DFT results

Formula & Space group & Method & Result \\
\hline
Ti$_{6}$CuZn$_{5}$ & Cmmm & r²SCAN & largest magnetic moment from the spin density integrated over an atomic sphere 0.70 μ_B \\
LaFe2GeP & I4mm & r²SCAN & largest magnetic moment from the spin density integrated over an atomic sphere 2.43 μ_B; energy change from the most favourable altermagnetic order to the most favourable competing order -146 meV per magnetic atom \\
FeIr$_{2}$ & C2/m & r²SCAN & largest magnetic moment from the spin density integrated over an atomic sphere 3.11 μ_B \\
Ga$_{2}$CrMoO$_{6}$ & C2/c & r2SCAN+U & largest magnetic moment from the spin density integrated over an atomic sphere 2.40 μ_B \\